DFT results

We ran GGA-PBEsol on Ruddlesden-Popper-type Sr2TiO4 with 1 K and 1 Ta substituting for Sr and Ti, respectively, per 4 formula units (lowest arrangement found, stress-free, space group Pmm2, the ideal Ruddlesden-Popper cell's axes a ≤ b, single domain at 0 K and fixed strain) (remark: the same calculation in r2SCAN+rVV10 missed its lab check; the cell is polar, so this may be a frozen ferroelectric's response) and found that its secant permittivity along b between ±1 MV/cm is 96.6, its induced dipole moment per unit volume along b in a 1 MV/cm field is 8.46 μC/cm2 and its dielectric energy density at an applied field of 1 MV/cm in the b direction is 3.68 J/cm³.

When a C atom (bonded to H, 2 C and Ru, and to Ir of the surface) of intact adsorbed Ru(EtCp)2 on Ir(111) surface with a 1/4 ML (2×2) oxygen overlayer in fcc hollow sites (coverage 0.98 per nm²) is calculated with PBEsol ΔSCF on r2SCAN+rVV10 geometries (remark: its lab check passed, but had no case like this; partly dissociated, with a bond stretched by over 18%), the C 1s XPS peak position on a Fermi-referenced binding-energy scale calibrated with one measured line is 285.04 eV.

When an open step edge running parallel to [11-2] on N-terminated (111) terraces of cubic TiN (Fm-3m, cubic) (unreconstructed, one layer high, from the vicinal (153) surface with terraces 4.5 Å wide, lowest-energy edge termination in PBEsol at midway chemical potentials, whose least coordinated atom is N with 3 neighbours, with 1 fewer N atom per period than the crystal and its terraces would have, for the Ti atom with 4 neighbours within 2.53 Å) is calculated with GGA-PBEsol, the displacement Δz from the ideal bulk site along the outward normal of the vicinal surface is -0.21 Å, the mean bond strain with respect to the bulk crystal is -6.9 % and the centre of the occupied d band (εd − EF) is -3.58 eV.

We ran ωB97X-D3(BJ) on the reactant complex of the gas-phase addition VOCl3 + N2H4 → V(NH2NH)(OH)Cl3 (singlet) and found that its entropy minus the summed entropies of the isolated reactants, all at 1 bar and 298 K is -158.5 J/(mol K) and its sum of Hirshfeld charges on the atoms of the first reactant is -0.29 e.

We ran transition-state theory on ωB97M-V//r2SCAN+rVV10 on the reaction O-H* + HfCp2Me2 → O-Hf(C5H5)Me2* + CpH (HfCp2Me2 = bis(cyclopentadienyl)dimethylhafnium) on methyl-functionalized amorphous SiO2 (model of SiOCH) with 2.8 Si-CH3/nm² and 1.4 OH/nm² (1.45 nm² cell, gas at 10 Pa) (remark: r2SCAN+rVV10 missed its lab check on sticking probabilities; one patch of a glass that a learned potential made; the slab may have a lower form; with estimated vibrations) and found that its log₁₀ of the net reaction rate per surface site (s⁻¹) at 150 °C, side reactions ignored is -9.3, its log₁₀ of the net reaction rate per surface site (s⁻¹) at 250 °C, side reactions ignored is -8.1, its log₁₀ of the net reaction rate per surface site (s⁻¹) at 350 °C, side reactions ignored is -7.2 and its log₁₀ of the net reaction rate per surface site (s⁻¹) at 450 °C, side reactions ignored is -6.6.

When the initial uptake of PH3 with no inhibitor on bare Ge(100), with buckled dimers (p(2×2)) versus amorphous SiO2 with 4.1 OH per nm² (precursor at 10 Pa) is calculated with transition-state theory on rev-vdW-DF2//r2SCAN+rVV10 (no better than guessing on published processes) (remark: this method missed its lab check on sticking probabilities; first steps on ideal surfaces, not a film's selectivity; one patch of a glass that a learned potential made; the limits are for a further step that takes 1 s or no time; the slab has a lower form; this approach missed its lab check on selectivity; uptake on bare Ge may be too low), the lower limit of the log10 uptake rate ratio (bare Ge/SiO2) at 400 °C is 8.9, the lower limit of the log10 uptake rate ratio (bare Ge/SiO2) at 500 °C is 6.1, the lower limit of the log10 uptake rate ratio (bare Ge/SiO2) at 600 °C is 3.9, the upper limit at 400 °C of log10(uptake rate on bare Ge / uptake rate on SiO2) is 19.5, the upper limit at 500 °C of log10(uptake rate on bare Ge / uptake rate on SiO2) is 17.1 and the upper limit at 600 °C of log10(uptake rate on bare Ge / uptake rate on SiO2) is 15.2.

When an O atom (bonded to 2 Ga and 1 Zn; 3.06 Å from the defect) at interstitial H (charge -1; as H on metal; nearest metals Ga at 1.5 Å, Ga at 1.8 Å, Ga at 3.0 Å, Ga at 3.1 Å and Ga at 3.2 Å) in amorphous gallium-zinc oxide (5:1 Ga:Zn) is calculated with r²SCAN (remark: such values missed their lab check; a learned potential made the glass; usually not the lowest form at this charge), the ¹⁷O quadrupole coupling C_Q (eQV_zz/h) is -4.70 MHz and the asymmetry parameter η of the electric field gradient tensor is 0.62.

We ran ωB97M-V//ωB97X-D3(BJ) on gaseous CHF2CF2 (name: 1,1,2,2-tetrafluoroethyl radical) and found that its positive-ion energy change on relaxing from the neutral's geometry is -1.39 eV and its energy change on structural relaxation of the anion after vertical electron attachment is -1.06 eV.

When a freestanding [100]-oriented nanowire, 0.46 nm in diameter, of tetragonal WSi2 (I4/mmm, tetragonal) (4 atoms per repeat, as W2Si2, 300 K, current along the wire) is calculated with RPBE on rescaled r2SCAN geometries (remark: not checked against measurements; the relaxation wasn't fully converged; functionals differ widely on its moments), the Sharvin conductance at a Fermi-level offset of -0.2 eV is 3.64 G₀, the Sharvin conductance at a Fermi-level offset of -0.1 eV is 3.48 G₀, the Sharvin conductance at a Fermi-level offset of +0.1 eV is 3.98 G₀ and the Sharvin conductance at a Fermi-level offset of +0.2 eV is 3.83 G₀.

We ran r²SCAN on Bi substituting for Si (Bi_Si) in β-Si3N4 (net spin 0 μB at charge -1 and 1 μB at charge -2) (remark: it has rearranged away from the named sites; this method missed its lab check) and found that its charge-state transition level (-2/-1) referenced to the VBM is 4.16 eV and its charge-state transition level (-2/-1) under the CBM is 0.83 eV.

When an isolated neutral Al–I atom pair (lowest electronic state found, classical scattering by the repulsive part of the potential, by centre-of-mass energy) is calculated with scalar-relativistic LDA (remark: not checked against measurements), the transport cross-section σtr at E = 100 eV is 4.14 Å², the transport cross-section σtr at E = 300 eV is 2.40 Å², the transport cross-section σtr at E = 1000 eV is 1.22 Å² and the transport cross-section σtr at E = 3000 eV is 0.575 Å².

When an O atom (bonded to 2 Si at 1.61 to 1.65 Å with an angle of 152°; 4.2 Å from the defect's centre; 0.9 Å into the amorphous SiO2 from the interface) at interstitial H (charge -1; 0.6 Å into the amorphous SiO2 from the interface) in a stack of SiO2/Si(111) is calculated with PBEsol ΔSCF on HSE06 geometries (remark: atoms' shifts narrowly missed their lab check; one small model of the interface; a lower structure may be missing), the O 1s chemical shift from the average binding energy in the bulk-like region of the amorphous SiO2 in the absence of the defect is -1.33 eV, the O 1s core-level shift in the initial-state approximation, relative to the average for atoms inside the amorphous SiO2 in the absence of the defect is -0.28 eV and the ΔBE(O 1s), final-state component, w.r.t. avg. BE inside defect-free a-SiO2 is -1.05 eV.

When an O atom (bonded to 1 In, 1 Ga and 1 Zn at 1.83 to 2.07 Å) in InGaZnO4 (amorphous) (defect-free, quenched sample 4) is calculated with r²SCAN (remark: such values missed their lab check; a learned potential made the glass), the ¹⁷O quadrupole coupling C_Q (eQV_zz/h) is 4.71 MHz and the asymmetry parameter η of the electric field gradient tensor is 0.32.

When an In atom (neighbours O at 2.03, 2.19, 2.24, 2.31 and 2.39 Å; nearest metal Ga at 3.26 Å; 1.79 Å from the defect) at an O vacancy holding one H (charge 0; as H on metal; the missing O was bonded to 3 In and 1 Ga; nearest metals In at 1.8 Å, In at 1.9 Å, In at 2.5 Å, In at 3.3 Å and In at 3.4 Å) in amorphous In-Ga-Zn-O (In:Ga:Zn = 4:1:1) is calculated with LAK on r2SCAN geometries (remark: a learned potential made the glass; it may ionize in a larger cell; this form is never the stable one in HSE06), the s-channel spin population in the atom's projector augmented-wave sphere is 0.056 electrons, the on-site p spin magnetisation within the PAW radius is 0.045 electrons and the atomic d spin population ρd within the PAW radius is 0.006 electrons.

We ran HSE on B20 RhSi (P213, cubic) (r2SCAN structure) and found that its ρ₀ × λ, isotropic constant electron mean free path is 93.4 ×10⁻¹⁶ Ω m².

When HN(CH3)2 adsorbed on Si-terminated TiSi(210) (axes b < c < a) is calculated with optB88-vdW//rev-vdW-DF2 (remark: the same calculation in rev-vdW-DF2 missed its lab check on binding energies), the adsorption free energy in the harmonic approximation at 200 °C and 10 Pa is -0.16 eV, the adsorption free energy in the harmonic approximation at 300 °C and 10 Pa is 0.09 eV and the adsorption free energy in the harmonic approximation at 400 °C and 10 Pa is 0.35 eV.

We ran HSE on a Fe interstitial (Fe_i) in 4H-SiC (P63mc, hexagonal) (in its lowest form at each charge) (remark: not checked against measurements) and found that its lowest of the three principal elastic dipole components, charge +2, Fermi level pinned to the VBM (positive = lattice dilation) is -1.8 eV, its median eigenvalue of Pij for q = +2 and EF = Ev (positive = lattice expansion) is 11.8 eV and its highest principal component of the elastic dipole tensor, P_max (charge state +2, Fermi level at the valence band maximum, positive for expansion of the host) is 11.8 eV.

We ran transition-state theory on optB88-vdW//r2SCAN+rVV10 on methoxo(methyl)bis(methylcyclopentadienyl)hafnium adsorbed on a full inhibitor layer of (dimethylamino)trimethylsilane (bound by SiMe3(NMe2) → SiC5H14N* + ½ H2; 2.0 per nm²) on bare W(110) surface (1.48 nm² cell) (remark: not checked against measurements; with estimated vibrations) and found that its 150 °C rate constant for desorption as the intact molecule, as log10(k/s⁻¹) is 10.7 and its 250 °C rate constant for desorption as the intact molecule, as log10(k/s⁻¹) is 12.3.

When an isolated neutral Ar–Ni atom pair (lowest electronic state found, positive if the Ni end is positive) is calculated with scalar-relativistic r2SCAN, the μ at 0.2 Å separation is 1.04 D, the μ at 0.25 Å separation is -4.64 D, the μ at 0.3 Å separation is -4.09 D, the μ at 0.35 Å separation is -4.06 D, the μ at 0.4 Å separation is -4.08 D and the μ at 0.45 Å separation is -3.98 D.

We ran DD-PBE0 on N on O's site in amorphous In-Ga oxide (In:Ga = 1:1) (at an O site originally bonded to Ga at 1.88 Å, Ga at 1.93 Å, In at 2.17 Å) (remark: a learned potential made the glass; not checked against measurements, and a related check on crystals missed; one site in one model) and found that its charge-state transition level (-1/+1) under the CBM is 1.01 eV and its charge-state transition level (-1/+1) referenced to the VBM is 2.77 eV.

We ran transition-state theory on optB88-vdW//r2SCAN+rVV10 on MoOF4 adsorbed on disordered RuO2 layer on Ru(0001), with 3.8 OH per nm² (a model of ruthenium's native oxide) (1.57 nm² cell) (remark: not checked against measurements; a structure isn't fully relaxed; its electronic state is in doubt; one patch of a glass that a learned potential made; the reference surface relaxed to a lower form) and found that its Arrhenius activation energy for molecular desorption (250 °C) is 1.87 eV, its 150 °C rate constant for desorption as the intact molecule, as log10(k/s⁻¹) is -4.5, its 250 °C rate constant for desorption as the intact molecule, as log10(k/s⁻¹) is -0.2, its 350 °C rate constant for desorption as the intact molecule, as log10(k/s⁻¹) is 2.6 and its 450 °C rate constant for desorption as the intact molecule, as log10(k/s⁻¹) is 4.7.

When the neutral complex [Au(C3H4N2)(OH)] in water (linear, singlet, ligand bound by 1 ring N, protonated at ring N; ligand, in any protonation state: pyrazole) is calculated with ωB97M-V/SMD//B3LYP-D4 with 12 explicit outer waters, the total IAO charge on the outer water molecules is -0.08 e.

We ran RPBE//rev-vdW-DF2 on AlH3I_ads on copper (111) (remark: the same calculation in rev-vdW-DF2 missed its lab check; a bond is so stretched that an adsorbate may be little more than its pieces; some starts fell apart, so it may be short-lived) and found that its formation energy (reference species: Al(s), HI(g), H2(g)) is -1.00 eV.

We ran PBE0-D3(BJ) on gaseous MgCl(hmds) (hmds: bis(trimethylsilyl)amido) and found that its molecular dipole is 2.89 D, its HOMO level is -6.90 eV, its calculated E_gap (HOMO-LUMO) is 5.90 eV, its ZPVE is 601.3 kJ mol⁻¹, its standard entropy S° at 298 K is 596 J/(mol K) and its harmonic ν̃ of the most intense IR band is 1070 cm^-1.